Computed values

Within r²SCAN+rVV10, Ba2PtI2 (#166) is found to have a V/N of 42.0 Å³/atom.